DFT results

## KRhTe2 (space group R-3m)
PET-OMat-S (machine-learned potential) results
remark: without LO-TO splitting
ω_max(Γ): 191 cm^-1

## Al2Se2Te (space group No. 109), pressure: 8 GPa
PBEsol results
calculated bandgap energy: 1.5 eV

## Sr3CaO4 (space group Cmmm)
PBEsol+D3(BJ) results
atomic volume: 16 Å^3/atom

## CaLaYZn (space group No. 139)
PET-OMat-S (machine-learned potential) results
bulk modulus B_0: 29 GPa

## L21 HfNi2Ga
HSEsol results
density of states within about 0.2 eV of the Fermi energy: 0.508 states/eV per atom
mean Fermi speed: 4.412 10⁵ m/s

## ScInS3 (space group Cmc21)
rVV10 results
remark: without LO-TO splitting
ω_max(Γ): 348 cm^-1

## Ca2PtNiGe2 (space group P-4m2)
MS-B86bl results
E_form: -0.6 eV/atom

## Ag2In2TeSe3 (space group C2)
HSE06 results
calculated bandgap energy: 0.9 eV

## RbLi5H4At2 (space group No. 21)
optB88-vdW results
atomic volume: 19 Å^3/atom

## B3N2As (space group No. 119), +1.5% [110] uniaxial strain
PBEsol results
remark: without LO-TO splitting
ω_max(Γ): 983 cm^-1

## HfRhNiCu (space group Pmmm), +1.6% biaxial strain in the (001) plane, other dimensions held
HSE06 results
density of states within about 0.2 eV of the Fermi energy: 0.227 states/eV per atom
mean Fermi speed: 3.552 10⁵ m/s
strain-induced change in total energy: 9.231 meV/atom
average in-plane stress (tensile positive): 6.454 GPa

## Rb2MnCl5Br (space group I4mm)
HSE06 results
lowest zone-center optical phonon frequency (negative if imaginary): 33.16 cm^-1

## Al4NPAs2 (space group No. 6)
rSCAN results
remark: doubtful: the gap is so narrow that the bands may be crossed or inverted
calculated minimum direct band gap: 0.141 eV

## GaAlN2 (space group No. 156)
LDA results
E_form: -1.2 eV/atom

## Co3NiGa4Ge4 (space group No. 121)
PBEsol results
remark: not the ground state
density of states within about 0.4 eV of the Fermi energy: 0.513 states/eV per atom
spin polarization around the Fermi energy: -1.51 %
Hill-averaged shear modulus G_H: 68.88 GPa
Hill Young's modulus E_H: 176.0 GPa
max. Γ phonon freq. (computed cell): 275.1 cm^-1
largest atomic spin magnetic moment: 0.546 μ_B

## FeRh2In (space group P4/mmm), at 3 GPa
LDA results
density of states within about 0.2 eV of the Fermi energy: 1.014 states/eV per atom
mean Fermi speed: 2.032 10⁵ m/s
spin polarization around the Fermi energy: -72.67 %
largest atomic spin magnetic moment: 3.036 μ_B

## MoV2C2 (space group No. 166), keeping the ZrV2C2 lattice
PBEsol results
remark: without LO-TO splitting
ω_max(Γ): 589 cm^-1

## Sc2CuZn3 (space group No. 166)
PET-OMat-S (machine-learned potential) results
lowest zone-center optical phonon frequency (negative if imaginary): 86.59 cm^-1

## ZrPt2S2Te4 (space group No. 156), (0001)-plane biaxial strain: +2.25%, cell clamped out of plane
rVV10 results
density of states within about 0.2 eV of the Fermi energy: 0.502 states/eV per atom
strain-induced change in total energy: 11.28 meV/atom
average in-plane stress (tensile positive): 3.007 GPa

## TiAl5 (space group No. 8)
GAM results
atomic volume: 15 Å^3/atom

## Ba2RuAlO6 (space group Fm-3m), +3% shear strain between [110] and [001]
HSE06 results
remark: not the ground state
lowest zone-center optical phonon frequency (negative if imaginary): 135.2 cm^-1

## Cs3RbCu2P2 (space group No. 6), -1.2% equibiaxial strain in (100)
HSE06 results
calculated bandgap energy: 1.5 eV

## Be2ZnCdSe4 (space group No. 82)
PET-OMAD-S (machine-learned potential) results
polycrystalline transverse sound velocity: 2.514 km/s
Θ_D (elastic): 304.6 K

## MgScCuAg3 (space group No. 160)
PBEsol results
density of states within about 0.4 eV of the Fermi energy: 0.538 states/eV per atom
Hill-averaged shear modulus G_H: 41.10 GPa
Hill Young's modulus E_H: 108.4 GPa
max. Γ phonon freq. (computed cell): 278.3 cm^-1
mixing enthalpy with respect to F-43m MgScCu4 and F-43m MgScAg4: 21.77 meV/atom
isotropic Poisson ratio (VRH): 0.319